Calculated properties

We ran SOGGA on SRO214 (Sr2RuO4) (space group I4/mmm, No. 139) (at p = 15 GPa) and found that its computed band gap is 0.00 eV.

We ran PBEsol+DMFT on Zr2TiPtS8 (space group P2/m, No. 10) (uniaxially strained by +1.2% along [010]) and found that its computed band gap is 0.61 eV.

We ran GW (G0W0 from HSE06) on ordered GeSe0.5Te0.5 (space group Pmn21, No. 31) (biaxially strained by -1.2% in the (010) plane) and found that its computed band gap is 0.52 eV.

We ran DFT-HSE06 on Ba2MnWO6 (space group Fm-3m) (at 10 GPa) and found that its computed band gap is 1.91 eV.

When NiCu15 (space group P-6m2, No. 187) is calculated with DFT (LDA), the computed band gap is 0.00 eV.

When CaInSeS (space group R3m, No. 160) is calculated with DFT-r2SCAN, the computed band gap is 0.00 eV.

We ran DFT-HSE06 on Cu2Tl2SiGeSe8 (space group C2, No. 5) and found that its computed band gap is 1.19 eV.

We ran r²SCAN+D3(BJ) on TaCoTe2 (space group P21/c, No. 14) and found that its computed band gap is 0.00 eV.

When Zr4Pd5In (space group P4/mmm) is calculated with r²SCAN+D3(BJ), the computed band gap is 0.00 eV.

We ran rev-vdW-DF2+SOC on Hf3SnSe7Te (space group P3m1) and found that its computed band gap is 0.00 eV.

We ran GW (G0W0 from r²SCAN) on ordered GeSe0.75Te0.25 (space group Pm, No. 6) and found that its computed band gap is 0.80 eV.

When C7H5Br2NO2 (space group P-1, No. 2) (uniaxially strained by -3% along [001]) is calculated with r²SCAN+D3(BJ), the computed band gap is 2.91 eV.

We ran revTPSS on ScCuAlSn (space group Pmmm, No. 47) and found that its computed band gap is 0.00 eV.

We ran DFT-HSE06 on Rh2CuAl4 (space group I4/mmm, No. 139) and found that its computed band gap is 0.00 eV.

When titanium orthosilicate (TiSiO4) (space group Cmmm, No. 65) is calculated with MGGAC, the computed band gap is 1.83 eV.

We ran SCAN0 on PbCu2GeO4 (space group I222, No. 23) and found that its computed band gap is 2.92 eV.

When Mo4Mn5CrCo2 (space group C2/m, No. 12) is calculated with DFT (LDA), the computed band gap is 0.00 eV.

We ran TASK on Ta4IrPt3Al4 (space group Amm2, No. 38) (at p = 10 GPa) and found that its computed band gap is 0.00 eV.

We ran PBEsol+DMFT on TaMoCo5Pt (space group Amm2, No. 38) and found that its computed band gap is 0.00 eV.

We ran DD-RSH-CAM on Ag2MgSiO4 (space group I-4, No. 82) and found that its computed band gap is 3.75 eV.

When TiPt2S6 (space group R-3) (at 1.5 GPa) is calculated with HSE06+D3, the computed band gap is 1.49 eV.

When HfGa2F8 (space group C2/m, No. 12) is calculated with GW (G0W0 from r²SCAN), the computed band gap is 7.27 eV.

We ran DD-r²SCANH on C14H12O8S4 (space group P-1, No. 2) (at p = 4.5 GPa) and found that its computed band gap is 2.20 eV.

When CAtN (space group R3m) is calculated with HISS+SOC, the computed band gap is 4.62 eV.